Computed values

- ScMo2Al4 (space group I4/mmm), (101) surface, 12.3 Å film: DFT-HSE06 (remark: doubtful: it includes the strain energy of another functional's geometry) E$_{surf}$ 1.9 J/m²
- monoclinic Co$_3$CuAl$_4$ (space group P2/m), nickel-on-copper substitution, 1 in 4: DFT-PBEsol ΔE$_{sub}$ -0.5 eV
- orthorhombic CaLa$_5$Au$_6$ (space group Immm): MACE-MPA-0 (machine-learned potential) lowest zone-center optical phonon frequency (negative if imaginary) 26.12 cm-1
- triclinic Mg$_2$Pb$_2$Se$_3$Te (space group P1), neutral magnesium on the lead site (next to 5 Se and 1 Te), 32-atom cell, from the pure elements: DFT-HSE06 (remark: doubtful: it includes the strain energy of another functional's geometry) ΔE$_f$ -1.3 eV
- HfZr2Zn3 (space group P4/mmm): PET-OMat-S (machine-learned potential) atomic volume 18 Å^3/atom
- cubic LuAlF$_6$ (space group Fm$\bar{3}$m): SevenNet-0 (machine-learned potential) longitudinal sound speed in the polycrystalline material 6.170 km/s, polycrystalline transverse sound velocity 3.333 km/s, Debye temperature from elastic wave velocities 445.5 K
- trigonal PdNi$_2$ (space group P$\bar{3}$m1): MEAM (force field) (remark: without LO-TO splitting) maximum zone-center phonon frequency (no LO-TO splitting) 296 cm-1
- rhombohedral Ba$_4$NiO$_6$ (space group R$\bar{3}$c), neutral lithium in an interstitial position, 44-atom cell: r2SCAN+rVV10 theoretical maximum gap around the Fermi energy 1.125 eV, theoretical HOMO-LUMO energy gap ΔE$_{HL}$ 1.125 eV